crystal & space group & case & theory & remark & result \\
\hline
amorphous In-Zn oxide (In:Zn = 5:1) & - & Zn atom (bonded to 4 O and 1 H; to 4 O without the defect; 2.16 Å from the defect) at an O vacancy holding two H (charge 0; as two H on metals; the missing O was bonded to 3 In; nearest metals In at 2.0 Å, In at 2.1 Å, In at 2.2 Å, In at 3.3 Å and Zn at 3.3 Å) & r²SCAN & not checked against measurements; a learned potential made the glass; with the core hole its sign may differ & Zn 1s binding energy shift without final-state effects, relative to the Zn average in the defect-free film 0.25 eV; initial-state Zn 1s core-level binding energy shift relative to the same atom in the defect-free structure 0.00 eV \\
reaction SiH3Cl* → SiH2Cl* + H* on Si-terminated C54-TiSi2(111) precovered with 3.9 (Cp) per nm² & - & A = 1.82 nm² & RPBE//rev-vdW-DF2 & the layer has a lower arrangement that the search missed; the barrier may be too high, as the path starts above the reactants' lowest state; the path may rise further; only an estimate, as no saddle converged; the reactant is unbound in this method, so this means little & intrinsic activation energy of the surface step, from the adsorbed reactant 1.07 eV \\
cubic gallium monoarsenide & - & Te substitutional on As paired with an O substitutional on As, charge +1, spin 1/2, about C1 symmetry, nucleus: Ga with 3 As at 2.46 Å, with the most spin & HSE & this charge is never the stable one; the isotropic part lacks core polarization & ⁶⁹Ga A-tensor eigenvalue of least magnitude 1578 MHz; gallium-69 hyperfine parameter along the principal axis of second-strongest coupling 1579 MHz; gallium-69 hyperfine parameter along the principal axis of strongest coupling 1803 MHz \\
monoclinic HfO2 & P21/c & As on O's site, threefold O site, charge +5, As relaxed off the site, like an interstitial beside a vacancy & HSE06 (partly with r2SCAN force constants) + T-matrix & not checked against measurements; the defect's scattering is probably a little low; a charged defect's resonance can depend on the cell's size; the host's anharmonic force constants fit less well than usual & lowest-lying phonon scattering resonance frequency, phase-shift derived, sharp or broad 1.9 THz \\
cubic yttrium sesquioxide & #206 & Zr substitutional on Y paired with a Si substitutional on Y, charge +1, spin 1/2, on the Y site with 6 O at a mean 2.28 Å and the Y site with 6 O at a mean 2.28 Å, about C1 symmetry, nucleus: O with 3 Y at 2.25 to 2.28 Å and 1 Zr at 2.27 Å, 2.27 Å from the atom with the most spin & r2SCAN on HSE06 geometries & this charge is never the stable one & ¹⁷O quadrupolar coupling constant C$_{Q}$ -1.28 MHz; N↑ − N↓ in the atom's Voronoi cell 0.068 electrons \\
W(NtBu)2(NMe2)2 adsorbed on a free monolayer of MoS2, with one top S in 16 missing & - & adsorbed without dissociation, 0.72/nm² & r2SCAN+rVV10 & the gap nearly closes, so it's sensitive to the cell and method & net Bader charge of the adsorbate 0.04 e; E$_{vac}$(after adsorption) − E$_{vac}$(before adsorption) -0.36 eV \\
ordered Sc$_{0.125}$Al$_{0.875}$N & #8 & Pd substitutional on Sc, alloy with an ordered atomic arrangement & DD-RSH-CAM & - & emission bandwidth at 300 K for hole capture by a center of charge -1 0.53 eV \\
the reaction RhH(PF3)4* → RhH(PF3)3* + PF3* on Rh(111) precovered with 1.9 PF3 per nm² & - & 1.57 nm² cell & optB88-vdW//rev-vdW-DF2 & the same calculation in rev-vdW-DF2 missed its lab check on clean surfaces' barriers; it binds differently on the clean surface; the clean surface's value is doubtful & ΔE$_{TS}$ relative to the clean surface (gas-phase reference for both) -0.69 eV \\
SiH(CH3)3 adsorbed on Ru(0001) precovered with 3.1 Me-amd per nm² & - & 1.59 nm² cell, Me-amd: N,N'-dimethylacetamidinate & rev-vdW-DF2 & - & adsorbate C–Si bond length 1.88 Å; adsorbate Si–H bond length 1.50 Å \\
amorphous indium gallium zinc oxide with an atomic ratio of In:Ga:Zn = 3:1:1 & - & O atom (bonded to 2 In and 2 Ga; 2.50 Å from the defect) at an O vacancy with one H 2.1 Å away (charge -1; as H on metal; the missing O was bonded to 1 In and 3 Zn; the metals nearest to the vacant site are Zn at 1.6 Å, Zn at 1.9 Å, In at 2.0 Å, Zn at 2.7 Å and Zn at 3.3 Å) & r²SCAN & not checked against measurements; a learned potential made the glass; it may ionize in a larger cell; metals trap two of the electrons, and in HSE06 such forms are almost never as stable as charge +1; without the cell's charged background, about 0.2 eV higher per unit of positive charge; with the core hole its sign may differ & O 1s binding energy shift without final-state effects, relative to the O average in the defect-free film 0.30 eV; initial-state O 1s core-level binding energy shift relative to the same atom in the defect-free structure -0.34 eV \\
single interstitial Rh atom in a-Y$_{2}$Si$_{2}$O$_{7}$ & - & charge state -1, E$_{F}$ at midgap, averaged over the lowest-energy site of each cell & r²SCAN & not checked against measurements; a learned potential made the glass & heat of solution relative to bulk Rh 3.22 eV; insertion energy relative to an isolated Rh atom -2.19 eV \\
the reaction Mo((CH3)3CN)2Cl2* → Mo(CH3C(CH2)(CH3)N)((CH3)3CN)Cl2* + H* on Mo(110) precovered with 11.4 O per nm² & - & 1.75 nm² cell & harmonic transition-state theory on r2SCAN+rVV10//rev-vdW-DF2 & the same calculation in rev-vdW-DF2 missed its lab check on clean surfaces' barriers; the layer has a lower arrangement that the search missed; the barrier may be too high, as the path starts above the reactants' lowest state; the layer rearranges into a higher form than its reference, and a lower one may exist; may be too fast, as any rise to the separated fragments isn't counted & log10 of the reactive sticking probability at 300 °C, assuming no blocking by the layer -0.6 \\
Si on Hf's site near the interface of monoclinic HfO2(001) on amorphous SiO2 & - & 1.3 Å into the monoclinic HfO2 from interface 1, at a site bonded to 7 O & HSE & one site in one model & integrated spin density in charge state -1 1 Bohr magnetons; shortest bond length of the Si atom, to O, charge state -1 1.630 Å; intrinsic atomic orbital charge, Si atom, q = -1 1.31 e; largest atomic Hirshfeld spin population, on Si, charge state -1 0.57 Bohr magnetons \\
amorphous indium gallium zinc oxide with an atomic ratio of In:Ga:Zn = 5:1:3 & - & O atom (bonded to 2 In and 2 Zn; 3.70 Å from the defect) at interstitial H (charge +1; as a hydroxyl; nearest metals In at 2.6 Å, In at 2.6 Å, In at 2.7 Å, In at 2.7 Å and In at 2.8 Å) & LAK on r2SCAN geometries & such values missed their lab check; a learned potential made the glass & ¹⁷O NMR quadrupolar coupling parameter C_Q 2.86 MHz \\
4H-SiC & P63mc & vanadium (V, which isn't a vacancy) on Si's site next to interstitial F, 4H polytype, charge -1, spin 1/2, on the hexagonal site of Si, about Cs symmetry, nucleus: Si with 4 C at 1.85 to 1.90 Å, 3.1 Å from the atom with the most spin, mean of 2 alike & HSE & a mean over unlike nuclei or directions & N↑ − N↓ in the atom's Voronoi cell 0.008 electrons; local s-channel spin population (PAW-sphere projection) 0.003 electrons; N$_{p}$↑ − N$_{p}$↓ in the atom's PAW sphere 0.004 electrons \\
hexagonal lanthanum sesquioxide & - & interstitial O paired with a Zr substitutional on La, charge 0, spin 1/2, about Cs symmetry, nucleus: O with 1 Zr at 2.02 Å, 1 O at 2.12 Å and 2 La at 2.47 Å, part of the defect, 2.12 Å from the atom with the most spin & PBEsol on HSE06 geometries & this charge is never the stable one & ¹⁷O Fermi contact term -54.8 MHz; ¹⁷O anisotropic HFCC A$_{aniso}$ (A∥ = A$_{iso}$ + 2A_aniso) -65.0 MHz; ¹⁷O quadrupolar coupling constant C$_{Q}$ -7.12 MHz; N↑ − N↓ in the atom's Voronoi cell 0.427 electrons \\